DFT results

tetragonal gadolinium vanadate (P4/nbm), uniaxial strain ∥ [110]: -2%
functional: hybrid DFT (HSE06)
magnetic moment per atom: 1.17 μB/atom

tetragonal ordered CdSe0.5Te0.5 (I-42d)
functional: DFT-PBEsol
remark: without LO-TO splitting
maximum zone-center phonon frequency (no LO-TO splitting): 183 1/cm

tetragonal FeRhAl2 (P4/mmm)
functional: mBEEF
formation energy from the elements: -0.83 eV per atom

trigonal Ru3ZrSi2 (P-3m1)
functional: DFT (LDA)
volume per atom: 13.5 Å³/atom

tetragonal Au2AgSn (P4/mmm)
functional: PET-OMat-S (machine-learned potential)
remark: without LO-TO splitting
maximum zone-center phonon frequency (no LO-TO splitting): 148 1/cm

tetragonal BaMgZrSe4 (P4/nbm)
functional: DFT (r2SCAN)
total (electronic + ionic) dielectric constant: 7.8

triclinic Al3Ga5C2O8 (P1)
functional: DFT (LDA)
remark: doubtful: it includes the strain energy of another functional's geometry
excess enthalpy over a mechanical mixture of Cmc21 Al4CO4 and Cmc21 Ga4CO4: -1.613 meV atom⁻¹

SnGe3Si8 (P3m1)
functional: DFT (r2SCAN)
lattice parameter a: 3.949 angstrom
c lattice constant: 19.41 angstrom
mass per unit volume: 3.556 g/cm^3
mean nearest-neighbour distance: 2.394 angstrom

triclinic KB3S5 (P1), uniaxial strain ∥ [010]: -1.2%
functional: DFT (r2SCAN)
calculated minimum direct band gap: 2.906 eV

monoclinic AgSb3O6 (P2/m)
functional: hybrid DFT (HSE06)
calculated minimum direct band gap: 2.125 eV
hole conductivity effective mass (directional harmonic mean): 0.843 m_e

cubic Nb2VMo (Fm-3m)
functional: DFT-PBEsol
remark: without LO-TO splitting
maximum zone-center phonon frequency (no LO-TO splitting): 259 1/cm

orthorhombic Y3PS2 (Immm)
functional: MS1
density of states N(E) averaged over approximately E_F ± 0.2 eV: 0.345 states/eV per atom

orthorhombic Ti4TaV3Mn2 (Amm2)
functional: MACE-MPA-0 (machine-learned potential)
Voigt–Reuss–Hill shear modulus: 38.59 GPa
VRH Young's modulus: 105.9 GPa
highest phonon frequency at q = 0 for the cell used in the calculation: 247.8 1/cm
ν_H: 0.372
polycrystalline longitudinal sound velocity: 5.091 km/s
polycrystalline transverse sound velocity: 2.298 km/s

rhombohedral LaCuAs2 (R-3m), using the LaIrAs2 cell parameters
functional: DFT (r2SCAN)
ρ_0λ within the basal plane: 7.898 10⁻¹⁶ Ω m²
c-axis resistivity scaling figure of merit (ρ_0λ): 10.66 10⁻¹⁶ Ω m²

monoclinic Sr3PN (Cm)
functional: hybrid DFT (HSE06)
calculated E_gap: 1.12 eV

trigonal BaLaPt2Zn2 (P-3m1)
functional: DFT-PBEsol
remark: without LO-TO splitting
maximum zone-center phonon frequency (no LO-TO splitting): 185 1/cm

Hf2PtAl3 (Cmmm), on the lattice of Ti2PtAl3
functional: PET-OMat-S (machine-learned potential)
lowest ω_opt(Γ) (< 0 if imaginary): 114.0 1/cm

rhombohedral YCu2Al (R-3m)
functional: PET-MAD-S 1.6 (machine-learned potential)
formation energy from the elements: -0.38 eV per atom

tetragonal SrRhGeSi2 (I4mm)
functional: r2SCAN+SOC
calculated E_gap: 0.00 eV

cubic Fe2GaV (Fm-3m)
functional: DFT (r2SCAN)
remark: without LO-TO splitting
maximum zone-center phonon frequency (no LO-TO splitting): 316 1/cm

orthorhombic MgCr2O5 (Cmcm)
functional: PBEsol+U
density of states N(E) averaged over approximately E_F ± 0.4 eV: 0.254 states/eV per atom
spin polarisation of the electronic states near the Fermi level: 100 %
maximum local spin moment: 1.768 μ_B

WMo2STe3Se2 (Cm), -3% biaxial strain in the (001) plane
functional: r2SCAN+rVV10
calculated E_gap: 1.00 eV

AgInSeTe (I212121)
functional: PET-OMat-S (machine-learned potential)
volume per atom: 31.9 Å³/atom

monoclinic Na2YBiO4 (P2/m)
functional: HSE12
calculated E_gap: 3.42 eV